Calculated properties

Task: estimate the HSE06 on r2SCAN geometries result for an In atom (bonded to 5 O; 3.71 Å from the defect) at interstitial H (charge -1; as a hydroxyl; nearest metals Ga at 2.4 Å, In at 2.7 Å, In at 2.8 Å, Ga at 3.0 Å and Ga at 3.1 Å) in amorphous In-Ga-O with In:Ga = 1:1 (remark: such values missed their lab check, which had only other elements; a learned potential made the glass; it may ionize in a larger cell; metals trap two of the electrons, and in HSE06 such forms are almost never as stable as charge +1).
Answer: ¹¹⁵In NMR quadrupolar coupling parameter C_Q 267 MHz

Q: What does HSE06 on r2SCAN geometries give for an O atom (bonded to 1 In and 2 Ga; 3.30 Å from the defect) at an O vacancy (charge 0; the missing O was bonded to 2 In and 1 Ga; nearest metals Ga at 1.6 Å, In at 1.9 Å, In at 2.6 Å, Ga at 3.1 Å and In at 3.6 Å) in amorphous In-Ga-O with In:Ga = 2:1 (remark: such values missed their lab check; a learned potential made the glass)?
A: The C_Q(¹⁷O) is 5.19 MHz.

Q: What does r2SCAN+rVV10 give for a top Hf atom (originally bonded to 6 F) carrying 1 C2H5 (the surface has 1 F fewer) on HfF₄ (1̄11) surface (1.78 nm² surface cell)?
A: The net Bader charge on the Hf atom is 2.75 e, the sum of the Bader charges of the ligands is -0.48 e, the outward relaxation of the Hf atom is 0.02 Å, the bond length from the Hf atom to its nearest bonded surface atom is 2.07 Å and the number of bonds still linking the Hf atom to the surface is 4.

Task: estimate the HSE06 on r2SCAN geometries result for an O atom (bonded to 1 In and 2 Ga; 2.90 Å from the defect) at an O vacancy holding one H (charge +1; as H on metal; the missing O was bonded to 2 In and 2 Ga; nearest metals Ga at 1.9 Å, In at 2.3 Å, Ga at 2.4 Å, In at 2.5 Å and Ga at 3.4 Å) in amorphous In-Ga-O with In:Ga = 3:1 (remark: such values missed their lab check; a learned potential made the glass; the structure isn't a minimum in HSE06; includes a lasting rearrangement of the glass).
Answer: C_Q(¹⁷O) 3.94 MHz

Task: estimate the DFT (PBEsol) result for the point defect Moᵢ in c-boron nitride (neutral charge state) (remark: from a small supercell, whose images affect the defect strongly).
Answer: Mo–N distance to the 3 nearest N neighbors 2.03 Å, Mo–N bond-stretching force constant (3 nearest N neighbours) 19.2 eV/Å², distance from Mo to each of its 4th through 6th closest N neighbors 2.06 Å and radial spring constant between molybdenum and the 4th to 6th closest nitrogen atoms 18.6 eV/Å²

Q: What does DD-RSH-CAM give for the point defect Be_{C} in silicon carbodiimide nitride [Aea2] (remark: this charge state isn't settled)?
A: The nearest-neighbour Be–N distance, charge state -1 is 1.41 Å, the Be dopant offset from the lattice site at q = -1 is 0.23 Å, the nearest-neighbour Be–N distance, charge state -2 is 1.46 Å and the Be dopant offset from the lattice site at q = -2 is 0.61 Å.

Task: estimate the PBEsol on HSE06 geometries result for the Mnᵢ-Au_{Si} complex in diamond cubic elemental silicon [Fd3̄m] (charge 0, spin 2, about Cs symmetry, nucleus: Si with 4 Si at 2.35 to 2.42 Å and 1 Mn at 2.77 Å, 2.77 Å from the atom with the most spin) (remark: sensitive to the k-mesh).
Answer: spin density integrated over the atom's Voronoi cell 0.036 electrons

Q: What does PBEsol on r2SCAN+rVV10 geometries give for a RuAl/Hf₀.₅Zr₀.₅O₂/RuAl capacitor (polar Pca2_1 (001) film, (110) electrodes, short-circuited) (8 cation planes thick, ordered alloy, CsCl-type RuAl strained to fit the film, abrupt single-domain model, polarization counted from cubic fluorite, with 1/2 O added and 1/2 H added for each outermost cation at its top interface, polarized away from the top interface) (remark: not checked against measurements; includes any change in the interface's reconstruction)?
A: The hydroxylation energy of the stoichiometric interface relative to O₂ and H₂ at 0 K, uncorrected is -3.93 eV per OH added.

Q: What does r2SCAN on HSE06 geometries give for the Ti_{Mg}-N_{O} complex in rock-salt magnesium monoxide (charge -1, spin 1, about C2 symmetry, nucleus: Ti with 1 N at 2.08 Å and 5 O at 2.19 to 2.20 Å, part of the defect and with the most spin) (remark: transition-metal guests' couplings missed their lab check; much of the isotropic part may be the PAW potential's error; the orbital term is left out, and may be large; in a test radical the isotropic part was over 25% off the all-electron value)?
A: The isotropic part of the ⁴⁷Ti hyperfine tensor is 20.9 MHz.

Q: What does PBEsol ΔSCF on r2SCAN+rVV10 geometries give for a Cl atom (bonded to P, and to Rh of the surface) of intact adsorbed PCl3 on clean (111) surface of rhodium (1.01 nm⁻² coverage) (remark: not checked against measurements; at best metastable, as a reacted form is lower)?
A: The Cl 2p3/2 BE shift (after adding the work function of the surface without adsorbates, reference: Cl attached to P in PCl₃ vapor) is -1.98 eV.

Q: What does harmonic transition-state theory on optB88-vdW//rev-vdW-DF2 give for the reaction CN* → C* + N* on Sc/Si-terminated ScSi(010) (axes c < a < b) (remark: the same calculation in rev-vdW-DF2 missed its lab check on barriers; a lower minimum than the products' lies just after the saddle)?
A: The log₁₀(k_−1/s⁻¹), reverse step, per site with θ = 1 for each reacting adsorbate, T = 300 °C is 4.4.

Q: What does PBEsol on r2SCAN geometries give for an B atom occupying an Ti site in amorphous Ti₃₈B₂₅N₃₇ (mean of the per-site values) (remark: not checked against measurements; a learned potential made the glass; some hops don't start from their lowest state; some hops differ from the host atom's; sites were chosen for an easy hop of the host's atom)?
A: The Eb(solute–V_Ti), neighbouring pair, positive for attraction is 0.38 eV and the difference in vacancy-mediated diffusion activation energy from Ti self-diffusion, taken as barrier difference less vacancy binding energy is -0.68 eV.

Task: estimate the harmonic transition-state theory on optB88-vdW//rev-vdW-DF2 result for the elementary step HI* → H* + I* over the silicon-terminated (112) facet of tetragonal WSi₂ with chlorine preadsorbed at 4.8 atoms nm⁻² (surface cell area 1.24 nm²) (remark: the same calculation in rev-vdW-DF2 missed its lab check on clean surfaces' barriers; the surface itself rearranges; the layer rearranges into a higher form than its reference, and a lower one may exist).
Answer: log₁₀(k_−1/s⁻¹), reverse step, per site with θ = 1 for each reacting adsorbate, T = 300 °C 1.8

Task: estimate the RPBE result for O diffusion along the Σ5 (001) twist grain boundary in fcc Ir (remark: the same calculation in r2SCAN missed its lab check).
Answer: segregation energy from the Ir lattice interior, most stable bulk site as reference (negative = stable segregation) -1.32 eV

Q: What does HSE06 ΔSCF on r2SCAN+rVV10 geometries give for an F atom (bonded to Hf of the surface) of reacted SF4 (split into F3S (with no bond to the surface) and F (on Hf)) on fluorinated monoclinic HfO2(-111), with 18.3 F per nm² (coverage 0.76 per nm²) (remark: not checked against measurements; the surface is metastable, as it has a lower form; other products may be lower)?
A: The EB(F 1s) minus mean EB of the 4 F bonded to S in gaseous SF₄ is -2.46 eV.

Task: estimate the ωB97M-V//ωB97X-D3(BJ) result for the gas-phase silylation Cu(P(CH3)3)(acac) + Si2H6 → Cu(P(CH3)3)(SiH3) + SiH3OC(CH3)(CHC(CH3)(O)) (acac: acetylacetonate).
Answer: Eckart transmission coefficient for the highest-energy transition state at 100 °C 1, Eckart transmission coefficient for the highest-energy transition state at 200 °C 1, Eckart transmission coefficient for the highest-energy transition state at 300 °C 1 and Eckart transmission coefficient for the highest-energy transition state at 400 °C 1

Q: What does PBE0-D3(BJ)/SMD//B3LYP-D4 give for the Si-Si bond of SiH-Si at a corner of an H-terminated ten-atom silicon cluster (a (111) surface model), oxidized by the ClO⁻ anion in water (3 extra explicit H2O, [etchant] = 1 M, multistep oxidation pathway) (remark: this method missed its lab check; only the oxidant's O transfer was searched, and its Cl transfer may be much faster)?
A: The overall free-energy barrier ΔG‡ (25 °C, largest climb from the reactants or any earlier minimum) is 52.6 kJ/mol and the log10 of the per-bond transition state theory rate in s⁻¹ at 25 °C in 1 M etchant is 3.6.

Q: What does r2SCAN+rVV10 give for an O atom (bonded to C and Si; one of 3 alike) of intact adsorbed (3-aminopropyl)triethoxysilane on Ru(0001) with one fcc-bound H atom per top-layer Ru atom (0.63 nm⁻² coverage) (remark: at best metastable, as a reacted form is lower)?
A: The O–C bond length is 1.43 Å, the O–Si bond length is 1.63 Å and the Δz above the uppermost heavy atom of the adsorbate-free surface is 6.4 Å.

Q: What does r2SCAN meta-GGA give for an O atom (bonded to 4 Zn; 2.88 Å from the defect) at an O vacancy with one H 4.0 Å away (charge -1; as H on metal; the missing O was bonded to 4 Zn; the metals nearest to the vacant site are In at 1.9 Å, Zn at 2.0 Å, Zn at 2.0 Å, Zn at 2.0 Å and In at 3.2 Å) in amorphous In-Zn oxide (In:Zn = 1:5) (remark: not checked against measurements; a learned potential made the glass; it may ionize in a larger cell; metals trap two of the electrons, and in HSE06 such forms are almost never as stable as charge +1; without the cell's charged background, about 0.2 eV higher per unit of positive charge; with the core hole its sign may differ)?
A: The ΔEB(O 1s, initial state) with respect to the pristine-film O average is 0.44 eV and the initial-state oxygen 1s core-electron binding energy minus that of the same atom without the defect is 0.47 eV.

Q: What does a collision-limit estimate on ωB97M(2)//PBE0-D3(BJ) give for the gas-phase reaction MgCp(OtBu) → MgCp + OtBu (remark: not checked against measurements)?
A: The log10 of an upper bound on the high-pressure rate constant in s⁻¹ at 200 °C is -25.6, the log10 of an upper bound on the high-pressure rate constant in s⁻¹ at 300 °C is -17.9 and the log10 of an upper bound on the high-pressure rate constant in s⁻¹ at 400 °C is -12.5.

Task: estimate the unimolecular rate theory on ωB97M-V//PBE0-D3(BJ) result for gaseous Ru(Me-amd)2(CO)2 (10 Pa in 100 Pa of N2, Me-amd: N,N'-dimethylacetamidinate) (remark: this method missed its lab check on main-group rates).
Answer: upper-limit log10 k_tot (k_tot in s⁻¹), single-step unimolecular dissociation, all channels, 100 °C -4.3, upper-limit log10 k_tot (k_tot in s⁻¹), single-step unimolecular dissociation, all channels, 200 °C 0.5, upper-limit log10 k_tot (k_tot in s⁻¹), single-step unimolecular dissociation, all channels, 300 °C 3.6 and upper-limit log10 k_tot (k_tot in s⁻¹), single-step unimolecular dissociation, all channels, 400 °C 5.7

Task: estimate the binary-encounter-Bethe (BEB) theory on G0W0 levels//ωB97X-D3(BJ) result for gaseous Cu(dmap) (name: (1-dimethylamino-2-propoxo)copper) (remark: not checked against measurements).
Answer: maximum total electron ionization cross section σ_max 23.0 Å² and electron energy at which the ionization cross section peaks 86 eV

Task: estimate the r2SCAN meta-GGA result for F-43m InSb containing 2.3×10²⁰ cm⁻³ of Mg_In defects (1.56% of In sites) (regular array of uncharged dopant atoms, r2SCAN+rVV10-optimized cell of the undoped host, spin-orbit effects omitted) (remark: the same calculation in HSE06 missed its lab check).
Answer: optical band gap widening 0.283 eV, m*h,opt 0.372 mₑ and unscreened Drude plasma energy 0.914 eV

Task: estimate the r2SCAN-D4/SMD//B3LYP-D4 result for the cleavage of the Hf–O bond by aqueous HF₂⁻ in the Hf(OH)₃-OHf(OH)₃ cluster model of HfO₂ (no further explicit solvent waters, etchant at 1 M, metal binds the new group first) (remark: this method missed its lab check; includes the metal's uptake of water; the metal may hold too few waters; with so few waters the separated reactants lie too high, so the etchant seems too reactive; forms with a further bridge, which can be much lower, were left out).
Answer: Gibbs free energy of TS2 (Hf–F bond formation) relative to the separated reactants at 25 °C -45.9 kJ/mol, G_rel of intermediate 2 after coordination of a new non-water ligand to the metal and before bond cleavage (25 °C, reference: separated reactants) -120.7 kJ/mol and Gibbs free energy of TS3 (H transfer) relative to the separated reactants at 25 °C -75.8 kJ/mol

Q: What does HISS give for near-interfacial Cu_i defect in an a-Al₂O₃/a-InGaZnO₄ stack (1.2 Å into the amorphous InGaZnO4 from interface 1, bonded to 4 O at charge +3, bonded to 3 O at charge +1, Fermi level at the VBM of amorphous InGaZnO4, against fcc Cu) (remark: one site in one model; not converged with the cell's size; a hybrid's energy for a metal is a doubtful reference; not checked against measurements)?
A: The formation energy of the +3 charge state is -5.05 eV.

Q: What does r2SCAN+rVV10 give for Y/V co-substituted ZrO₂ (monoclinic, P21/c) with cation fractions of 6.25% and 6.25%, respectively (fully relaxed Zr₂₈Y₂V₂O₆₄ supercell, one special quasi-random structure) (remark: not checked against measurements)?
A: The short lattice constant of the pseudocubic cell is 5.129 Å, the intermediate-length cell edge in the pseudocubic setting is 5.197 Å and the max(apc, bpc, cpc) is 5.353 Å.

Task: estimate the DD-r2SCAN result for the Hᵢ-Va_{O} complex in ordered Hf₀.₅Zr₀.₅O₂ [Pc] (on the O sublattice with 1 Hf and 2 Zr neighbours, average bond length 2.11 Å, total magnetization 1 μB for q = -2 and 0 μB for q = -3) (remark: the host itself traps this carrier about as well).
Answer: (2-/3-) defect level above the top of the valence band 5.87 eV and (2-/3-) defect level below the bottom of the conduction band 0.46 eV

Q: What does LAK on r2SCAN geometries give for a Ga atom (bonded to 5 O; 2.71 Å from the defect) at interstitial H (charge +1; as a hydroxyl; nearest metals Ga at 2.7 Å, Ga at 2.7 Å, In at 2.8 Å, In at 2.8 Å and In at 3.0 Å) in a-InGaZnO (In:Ga:Zn = 4:1:1) (remark: such values missed their lab check; a learned potential made the glass; the sign means little, as η is near 1)?
A: The ⁷¹Ga quadrupole coupling C_Q (eQV_zz/h) is 12.8 MHz.

Task: estimate the HSE06 (relaxed in HSE06) result for H interstitial in amorphous In-Mg-O (In:Mg = 5:1) (site mean) (remark: a learned potential made the glass; not checked against measurements; the RPA puts such levels lower in energy).
Answer: thermodynamic transition level (+1/-1) below EC (only the hydride considered at q = -1) -1.26 eV

Q: What does PBEsol ΔSCF on r2SCAN+rVV10 geometries give for a surface Si atom (bonded to 3 O, and to O of the adsorbate; 1.6 Å below the adsorbate-free surface's top heavy atom) beside reacted Hf(OiPr)4 (split into C9H21HfO3 (on O) and C3H7O (on Si)) on OH-terminated amorphous SiO₂ (4.1 OH nm⁻²) (0.34 nm⁻² coverage) (remark: its lab check passed, but had no case like this; one small patch, and a learned potential made the glass; the surface is metastable, as it has a lower form; other products may be lower)?
A: The EB(Si 2p3/2) (adsorbate-free surface E_vac = 0, calibrated to one experimental line) is 108.54 eV and the Si 2p3/2 binding energy shift relative to the substrate peak is -0.04 eV.

Q: What does r2SCAN + T-matrix give for interstitial Cu in C [Fd-3m] (charge +1) (remark: not checked against measurements; rough, as a distortion around the defect is nearly unstable)?
A: The lowest resonance frequency of phonon scattering from scattering phase shifts, sharp and broad resonances alike is 1.9 THz.

Task: estimate the ωB97M-V/SMD//B3LYP-D4 result for P–O bond cleavage in PO(OH)₂-OPO(OH)₂ (a cluster model of phosphosilicate glass) by H₃PO₄ in aqueous solution (associative pathway, 3 additional explicit waters, etchant concentration 1 mol/L) (remark: this method missed its lab check).
Answer: overall free-energy barrier ΔG‡ (25 °C, largest climb from the reactants or any earlier minimum) 102.6 kJ/mol, log10 of the per-bond transition state theory rate in s⁻¹ at 25 °C in 1 M etchant -5.2 and log_10 of the second-order transition-state theory rate constant per bond in M⁻¹ s⁻¹ (25 °C, dilute limit) -1.4